{"compound": "amorphous InGaZnO4", "system": "O atom (bonded to 1 In, 1 Ga and 1 Zn; to 2 In and 1 Ga without the defect; 3.33 Å from the defect) at interstitial H (charge -1; as a hydroxyl; nearest metals Ga at 2.4 Å, In at 2.6 Å, Ga at 2.7 Å, Zn at 2.8 Å and In at 3.3 Å)", "method": "LAK on r2SCAN geometries", "remark": "such values missed their lab check; a learned potential made the glass; it may ionize in a larger cell; metals trap two of the electrons, and in HSE06 such forms are almost never as stable as charge +1", "quadrupole coupling C_Q of ¹⁷O [MHz]": 3.02}